Computed values

intermetallic Nb2RuPdSn2 [I-42d, #122] by DFT-HSE06 -> calculated least direct gap 1.23 eV, calculated band gap with spin-orbit coupling 0.97 eV, calculated least direct gap with spin-orbit coupling 1.21 eV
F12H7Ir [C2/m, #12] by r2SCAN+rVV10 -> sizes of spin moments (with spin-orbit coupling, Ir) 0.80 μB
intermetallic V6W2Al [C2/m, #12] by DFT-r2SCAN -> field gradient Vzz (W) 11.4 ×10²¹ V/m², field gradient's asymmetry (W) 0.26, field gradient Vzz (Al) -0.40 ×10²¹ V/m², field gradient's asymmetry (Al) 0.23, quadrupole coupling size (Al) 1.41 MHz, highest NQR line (Al) 0.419 MHz
CGeMn2Zr [Cmcm, #63] by DFT-r2SCAN -> formation energy -0.38 eV per atom
ScTi3Sn2N2 (scandium titanium tin nitride) [P3m1, #156] by DFT-r2SCAN -> plasma frequency 4.20 eV, rms Fermi velocity 4.28 ×10⁵ m/s, resistivity times mean free path 13.3 ×10⁻¹⁶ Ω m², lowest plasma frequency 1.93 eV, highest plasma frequency 4.96 eV, resistivity times mean free path along best axis 9.60 ×10⁻¹⁶ Ω m²
AsGdI2Y [P3m1, #156] by r2SCAN+rVV10 -> calculated band gap 0.00 eV
Sc2Ni6C (scandium nickel carbide) [Fm-3m, #225] by DFT-r2SCAN -> volume 11.7 Å³ per atom
intermetallic Ba8RhAg2Au [P2/m, #10] by DFT-r2SCAN -> states at Fermi level with spin-orbit coupling 0.67 per eV per atom
C17H12ClNO [P-1] by r2SCAN+rVV10 -> energy above hull 215 meV/atom, cohesive energy 5.33 eV/atom, density 1.47 g/cm³
C12H8MnN6O5 [P-1, #2] by r2SCAN+rVV10 -> bulk modulus 33 GPa
HoPt2Si [Pnma] by DFT-r2SCAN -> colour CIELAB (L*) 76, colour CIELAB (a*) -1, colour CIELAB (b*) 2, colour CIELAB (C*) 3
intermetallic Ti4MnFe3 [P4/mmm, #123] by DFT-r2SCAN -> states at the Fermi level per eV per atom of its element (Ti 3d) 0.17, states at the Fermi level per eV per atom of its element (Mn 3d) 0.84, states at the Fermi level per eV per atom of its element (Fe 3d) 0.21
intermetallic CaYCo [Cmcm, #63] by DFT-r2SCAN (remark: metallic, and in good metals electrons carry most of the heat) -> bulk over shear modulus 1.66, longitudinal sound speed 4.01 km/s, transverse sound speed 2.32 km/s, mean sound speed 2.57 km/s, Debye temperature 251 K, minimum lattice thermal conductivity 0.52 W/(m K)
NiWO4 [P21/c] by r2SCAN+U -> sizes of spin moments (with spin-orbit coupling, Ni) 1.69 μB
SbSe6Te2 [C2/m, #12] by r2SCAN+rVV10 -> unscreened plasma energy of free electrons 2.00 eV, least unscreened plasma energy over polarisations 1.57 eV, lowest plasmon 7.60 eV, interband onset 0.33 eV, sunlight absorbed by an opaque piece 53 %, daylight through a 10 nm film 18 %
Ca2VO4 [I-42d] by r2SCAN+U shifted to the HSE06 gap -> refractive index at 589 nm (across c) 1.88, refractive index at 589 nm (along c) 1.79
Dy6IrO12 (dysprosium iridium oxide) [R-3, #148] by DFT-r2SCAN -> distance to the next valence band of its spin 0.02 eV
RbGdMnSe3 (rubidium gadolinium manganese selenide) [Cmcm, #63] by r2SCAN+rVV10 -> electron mass (along c) 2.4 m_e, electron mass (along a) 2.8 m_e, electron mass (along b) 22 m_e
Rb3Sc3USe8 (rubidium scandium uranium selenide) [R-3m, #166] by r2SCAN+rVV10 -> magnetisation 0.053 T
MgV4O8 (magnesium vanadium oxide) [Pm, #6] by r2SCAN+U -> mean Bader basin volume (Mg) 4.6 Å³, mean Bader basin volume (V) 7.5 Å³, mean Bader basin volume (O) 12.9 Å³
intermetallic NbVIr6 [P-6m2, #187] by DFT-r2SCAN -> shear modulus 199 GPa, Young's modulus 499 GPa, Poisson ratio 0.26, density 18.8 g/cm³, hydrostatic bulk modulus 342 GPa, universal anisotropy index 0.11
intermetallic V6CrRu5 [Immm, #71] by DFT-r2SCAN -> volume 13.3 Å³ per atom
intermetallic ScPd9Bi2 [P4/mmm, #123] by DFT-r2SCAN (remark: metallic, and in good metals electrons carry most of the heat) -> bulk over shear modulus 2.98, longitudinal sound speed 4.26 km/s, transverse sound speed 2.05 km/s, mean sound speed 2.30 km/s, Debye temperature 268 K, minimum lattice thermal conductivity 0.71 W/(m K)
Ce3N4 (cerium nitride) [R-3m, #166] by DFT-r2SCAN -> r2SCAN gap without the coupling 1.10 eV